{"formula": "the reaction HCOOH* → CHOH* + O* on Ru(0001) precovered with 5.9 Cl per nm²", "case": "1.02 nm² cell", "xc": "r2SCAN+rVV10//rev-vdW-DF2", "remark": "not checked against measurements; an adsorbed state may be short-lived", "reaction energy (each species adsorbed separately) [eV]": 0.09}
{"formula": "the reaction CH* → C* + H* on Al-terminated NiAl(100)", "xc": "r2SCAN+rVV10//rev-vdW-DF2", "remark": "not checked against measurements", "reaction energy (each species adsorbed separately) [eV]": -0.22}
{"formula": "the reaction MoH2Cp2* + O* → MoH2(cyclo[CCHCHCHCH])(Cp)* + OH* on Mo(111)", "xc": "r2SCAN+rVV10//rev-vdW-DF2", "remark": "this method puts whole depositions too far uphill; an adsorbate's ring lies on the surface, and has nearly left its metal", "reaction energy (each species adsorbed separately) [eV]": 0.25}
{"formula": "surface reaction CF2C(O)CHC(CF)O* → CC(O)CHC(CF2)O* + F* over η2-CuAl(001) (Al/Cu termination, b < c < a setting)", "xc": "RPBE//rev-vdW-DF2", "remark": "not checked against measurements", "reaction energy (each species adsorbed separately) [eV]": -2.77}